Simulation summary

transition-state theory on optB88-vdW//r2SCAN+rVV10 gives the reaction [C4H12NSi]* + Ru(cymene)(chd) → [C4H12NSi]Ru(cymene)* + chd (Ru(cymene)(chd) = (1,3-cyclohexadiene)(p-cymene)ruthenium) at a full inhibitor layer of bis(dimethylamino)dimethylsilane (bound by SiMe2(NMe2)2 + H* → SiC4H12N* + C2H7N; 2.1 per nm²), less one molecule per cell, on amorphous SiO2 with 4.1 OH/nm² (1.45 nm² cell, gas at 10 Pa) (remark: not checked against measurements; from a constrained structure, not a true saddle; one patch of a glass that a learned potential made; the reference layer relaxed to a lower form; the slab has a lower form; the true top may be higher; with estimated vibrations) a log10 of the rate constant of the reaction from the adsorbed state in s⁻¹ (250 °C) of -13.3.
transition-state theory on HSE06-D3(BJ)//r2SCAN+rVV10 predicts that the reaction RuO4 → RuO4* (in which the surface's Si-N bond parts) at a full inhibitor layer of pivalic acid (bound by tBuCOOH + NH2* → C5H9O2* + NH3; 3.4 per nm²) on a-Si3N4 slab terminated by NH2 (4.3 nm⁻²) and NH (4.3 nm⁻²) (1.16 nm² cell, gas at 10 Pa) (remark: not checked against measurements; a structure isn't fully relaxed; from a constrained structure, not a true saddle; its edge-sharing tetrahedra may be unusually reactive; its electronic state is in doubt; one patch of a glass that a learned potential made; other bonds change too; the slab has a lower form; with estimated vibrations) has a log10 of the rate constant of the reaction from the adsorbed state in s⁻¹ (250 °C) of -14.3.